{"formula": "4H-SiC", "sg": "P63mc", "case": "P on C's site, 4H polytype, quasi-cubic (k) C site, charge +1, no free-carrier scattering, 1e20 defects/cm³, averaged over directions", "xc": "PBEsol (partly with r2SCAN force constants) + T-matrix and Boltzmann transport", "remark": "the same calculation in r2SCAN missed its lab check on dopants that give free carriers; the defect's scattering is probably a little low", "κL reduction at 300 K [%]": 35, "added lattice thermal resistivity Δ(1/κL) at 300 K [m K/kW]": 1.3}